{"formula": "polar orthorhombic hafnium(IV) oxide", "sg": "Pca21", "case": "La_Hf-Ta_Hf associate, charge -1, spin 1/2, about C1 symmetry, nucleus: La with 8 O at 2.21 to 2.89 Å, part of the defect, 3.57 Å from the atom with the most spin", "xc": "HSE06", "remark": "hardly checked against measurements for such a metal; the electron may be partly the host's own; the isotropic part lacks core polarization", "¹³⁹La isotropic hyperfine coupling constant [MHz]": -9.08, "¹³⁹La dipolar hyperfine term A_dip (A∥ = A_iso + 2A_dip) [MHz]": 0.98}
{"formula": "hexagonal lanthanum sesquioxide", "case": "Al_La-Ge_La associate, charge 0, spin 1/2, about C1 symmetry, nucleus: La with 7 O at 2.34 to 2.76 Å, 3.8 Å from the atom with the most spin, mean of 2 alike", "xc": "r2SCAN on HSE06 geometries", "remark": "this charge is never the stable one; the isotropic part lacks core polarization", "¹³⁹La isotropic hyperfine coupling constant [MHz]": 30.4, "¹³⁹La dipolar hyperfine term A_dip (A∥ = A_iso + 2A_dip) [MHz]": 2.08}
{"formula": "HfSiO4", "sg": "I41/amd", "case": "La on Hf's site next to interstitial H, charge +2, spin 1, about C1 symmetry, nucleus: La with 8 O at 2.33 to 2.47 Å and 1 H at 2.65 Å, part of the defect, 4.78 Å from the atom with the most spin", "xc": "DD-PBE0 on HSE06 geometries", "remark": "the defect's images may have set the spin's place; the isotropic part lacks core polarization", "¹³⁹La isotropic hyperfine coupling constant [MHz]": 17.4, "¹³⁹La dipolar hyperfine term A_dip (A∥ = A_iso + 2A_dip) [MHz]": -3.07}
{"formula": "hafnium zirconate (HfZrO4)", "sg": "Pc", "case": "La_Hf-La_Zr associate, polar orthorhombic phase, Hf and Zr in alternate (001) planes, charge -1, spin 1/2, about C1 symmetry, nucleus: La with 8 O at 2.21 to 3.02 Å, part of the defect, 4.71 Å from the atom with the most spin", "xc": "PBEsol on HSE06 geometries", "remark": "this charge is never the stable one; the defect's images may have set the spin's place; the isotropic part lacks core polarization", "¹³⁹La isotropic hyperfine coupling constant [MHz]": 22.8, "¹³⁹La dipolar hyperfine term A_dip (A∥ = A_iso + 2A_dip) [MHz]": 18.6}